First-principles data

At the r2SCAN level, Ba<sub>3</sub>Mo<sub>2</sub>O<sub>9</sub> (R-3c, #167) (calculated at 300 K) shows a phonon thermal conductivity along the a axis of 1.1 W m-1 K-1, a lattice thermal conductivity κ<sub>l</sub> in the b direction of 1.1 W m-1 K-1 and a LTC along the c-axis of 1.4 W m-1 K-1.